DFT results

We ran r2SCAN+U on rhombohedral strontium nickel iridium oxide (Sr3NiIrO6) in #167 and found that its total magnetic moment per atom is 0.09 μ_B/atom.

We ran r2SCAN+U on monoclinic barium copper manganese fluoride (Ba2CuMn2F14) in #15 and found that its total magnetic moment per atom is 0.26 μ_B/atom.